{"compound": "HfO2", "space_group": "P42/nmc", "system": "interstitial Ti, with the pure elements as reservoirs", "method": "DFT-HSE06", "remark": "a lower state may be missing; a hybrid suits this metal reservoir poorly; not checked against measurements", "formation energy in the 0 charge state with the Fermi level at the valence band maximum [eV]": 3.29}
{"compound": "CH₃CCH on the Al/Sc-terminated (111) surface of Al₃Sc", "method": "rev-vdW-DF2", "remark": "this method missed its lab check", "adsorbate binding energy (negative = attractive) [eV]": -2.22, "energy of formation from CH₄(g) and H₂(g) [eV]": 2.61}
{"compound": "amorphous TiO₂ with 4.1 OH per square nanometre, following O-H* + MoOF₄ → O-MoOF₃* + HF", "system": "reaction MoOF3* + H2 → MoHF3(OH)*, cell footprint 1.46 nm²", "method": "rev-vdW-DF2//r2SCAN+rVV10", "remark": "not checked against measurements; one patch of a glass that a learned potential made; the reference surface relaxed to a lower form", "ΔE‡ (from the adsorbed state) [eV]": 1.70, "transition-state energy relative to the separated reactants [eV]": 1.60, "reaction energy before product desorption, relative to the separated reactants [eV]": 0.88}
{"compound": "amorphous InGaZnO4 of low density (4.75 g/cm³)", "system": "O atom (bonded to 1 In, 1 Ga and 1 Zn at 1.85 to 2.07 Å), defect-free, quenched sample 7", "method": "r2SCAN with semicore states", "remark": "such values missed their lab check; a learned potential made the glass", "¹⁷O QCC (C_Q) [MHz]": -4.69}